Computed values

According to HSE06 ΔSCF on r²SCAN+rVV10 geometries, an Al atom (bonded to 3 N, and to O of the surface) of intact adsorbed Al(NMe2)3 on OH-terminated amorphous Al2O3 (7.2 OH nm⁻²) (surface concentration Γ = 0.90 nm⁻²) (remark: its lab check passed, but had no case like this; one small patch, and a learned potential made the glass; the surface is metastable, as it has a lower form; at best metastable, as a reacted form is lower; a bond of the surface opens) has a core-level Al 2p3/2 binding-energy shift (relative to the substrate's own line) of -0.30 eV.